Crystal & System & Functional & Remark & Initial-state contribution to the O 1s binding energy shift from the average over O atoms in the defect-free film [eV] & O 1s binding energy shift in the initial-state approximation, relative to the same atom without the defect [eV] \\
\hline
a-InGaZnO4 (low density, 5.24 g/cc) & O atom (bonded to 1 In, 1 Ga and 1 Zn; 3.25 Å from the defect) at interstitial H (charge -1; as a hydroxyl; nearest metals Ga at 2.6 Å, In at 2.7 Å, In at 2.7 Å, In at 2.9 Å and Zn at 3.0 Å) & DFT-r2SCAN & not checked against measurements; a learned potential made the glass; metals trap two of the electrons, and in HSE06 such forms are almost never as stable as charge +1; includes a lasting rearrangement of the glass; without the cell's charged background, about 0.2 eV higher per unit of positive charge; with the core hole its sign may differ & -0.45 & -0.10 \\